Simulation summary

| Compound | Space group | Theory | Result |
|---|---|---|---|
| orthorhombic Au2GaSn | Pmmn | r2SCAN meta-GGA | plasma frequency 6.54 eV; rms Fermi velocity 10.7 ×10⁵ m/s; resistivity times mean free path 13.0 ×10⁻¹⁶ Ω m²; lowest plasma frequency 5.98 eV; highest plasma frequency 6.90 eV; resistivity times mean free path along best axis 11.6 ×10⁻¹⁶ Ω m² |
| orthorhombic Cr2Pd8As | Immm | r2SCAN meta-GGA | plasma frequency 2.52 eV; rms Fermi velocity 2.56 ×10⁵ m/s; resistivity times mean free path 22.1 ×10⁻¹⁶ Ω m²; lowest plasma frequency 2.25 eV; highest plasma frequency 2.70 eV; resistivity times mean free path along best axis 20.1 ×10⁻¹⁶ Ω m² |
| CaCu2Al2 | I4/mmm | r2SCAN meta-GGA | plasma frequency 6.54 eV; rms Fermi velocity 7.94 ×10⁵ m/s; resistivity times mean free path 9.47 ×10⁻¹⁶ Ω m²; lowest plasma frequency 5.65 eV; highest plasma frequency 6.94 eV; resistivity times mean free path along best axis 8.39 ×10⁻¹⁶ Ω m² |
| LiAc2PdO6 | P21/c | r2SCAN meta-GGA | plasma frequency 1.07 eV; rms Fermi velocity 0.90 ×10⁵ m/s; resistivity times mean free path 42.2 ×10⁻¹⁶ Ω m²; lowest plasma frequency 0.94 eV; highest plasma frequency 1.14 eV; resistivity times mean free path along best axis 37.3 ×10⁻¹⁶ Ω m² |
| monoclinic Pd8CuBi2 | C2/m | r2SCAN meta-GGA | plasma frequency 4.40 eV; rms Fermi velocity 5.12 ×10⁵ m/s; resistivity times mean free path 13.9 ×10⁻¹⁶ Ω m²; lowest plasma frequency 4.00 eV; highest plasma frequency 4.67 eV; resistivity times mean free path along best axis 12.9 ×10⁻¹⁶ Ω m² |
| monoclinic Ca2CoSn2 | C2/m | r2SCAN meta-GGA | plasma frequency 2.04 eV; rms Fermi velocity 2.93 ×10⁵ m/s; resistivity times mean free path 37.7 ×10⁻¹⁶ Ω m²; lowest plasma frequency 1.76 eV; highest plasma frequency 2.18 eV; resistivity times mean free path along best axis 32.0 ×10⁻¹⁶ Ω m² |
| CaPdCuZn | R3m | r2SCAN meta-GGA | plasma frequency 6.40 eV; rms Fermi velocity 8.90 ×10⁵ m/s; resistivity times mean free path 11.0 ×10⁻¹⁶ Ω m²; lowest plasma frequency 4.69 eV; highest plasma frequency 7.10 eV; resistivity times mean free path along best axis 9.26 ×10⁻¹⁶ Ω m² |
| orthorhombic Hf4IrCu | Cmmm | r2SCAN meta-GGA | plasma frequency 3.29 eV; rms Fermi velocity 4.17 ×10⁵ m/s; resistivity times mean free path 20.2 ×10⁻¹⁶ Ω m²; lowest plasma frequency 3.17 eV; highest plasma frequency 3.44 eV; resistivity times mean free path along best axis 18.3 ×10⁻¹⁶ Ω m² |
| tetragonal Mn2Ni9Zn | P4/mmm | r2SCAN meta-GGA | plasma frequency 4.88 eV; rms Fermi velocity 4.25 ×10⁵ m/s; resistivity times mean free path 10.2 ×10⁻¹⁶ Ω m²; lowest plasma frequency 4.56 eV; highest plasma frequency 5.04 eV; resistivity times mean free path along best axis 9.24 ×10⁻¹⁶ Ω m² |
| orthorhombic Fe3Pt | Cmcm | r2SCAN meta-GGA | plasma frequency 5.68 eV; rms Fermi velocity 5.15 ×10⁵ m/s; resistivity times mean free path 10.4 ×10⁻¹⁶ Ω m²; lowest plasma frequency 5.54 eV; highest plasma frequency 5.83 eV; resistivity times mean free path along best axis 9.65 ×10⁻¹⁶ Ω m² |
| hexagonal ZrFe6Sn6 | P6/mmm | r2SCAN meta-GGA | plasma frequency 1.11 eV; rms Fermi velocity 2.00 ×10⁵ m/s; resistivity times mean free path 100 ×10⁻¹⁶ Ω m²; lowest plasma frequency 1.05 eV; highest plasma frequency 1.23 eV; resistivity times mean free path along best axis 90.5 ×10⁻¹⁶ Ω m² |
| tetragonal Nb2FeCoIr2Zn2 | P-4m2 | r2SCAN meta-GGA | plasma frequency 2.66 eV; rms Fermi velocity 2.62 ×10⁵ m/s; resistivity times mean free path 21.7 ×10⁻¹⁶ Ω m²; lowest plasma frequency 2.40 eV; highest plasma frequency 2.79 eV; resistivity times mean free path along best axis 19.9 ×10⁻¹⁶ Ω m² |
| Eu2ZnGa | Fm-3m | r2SCAN meta-GGA | plasma frequency 2.87 eV; rms Fermi velocity 3.32 ×10⁵ m/s; resistivity times mean free path 23.1 ×10⁻¹⁶ Ω m² |
| ZrRhPdIn | F-43m | r2SCAN meta-GGA | plasma frequency 4.46 eV; rms Fermi velocity 4.51 ×10⁵ m/s; resistivity times mean free path 11.6 ×10⁻¹⁶ Ω m² |
| orthorhombic Pd5Pt2Zn | Pbam | r2SCAN meta-GGA | plasma frequency 4.36 eV; rms Fermi velocity 2.89 ×10⁵ m/s; resistivity times mean free path 9.35 ×10⁻¹⁶ Ω m²; lowest plasma frequency 4.08 eV; highest plasma frequency 4.79 eV; resistivity times mean free path along best axis 8.29 ×10⁻¹⁶ Ω m² |
| monoclinic MnPd8Ge2 | Cm | r2SCAN meta-GGA | plasma frequency 3.51 eV; rms Fermi velocity 4.19 ×10⁵ m/s; resistivity times mean free path 18.2 ×10⁻¹⁶ Ω m²; lowest plasma frequency 3.03 eV; highest plasma frequency 4.30 eV; resistivity times mean free path along best axis 13.0 ×10⁻¹⁶ Ω m² |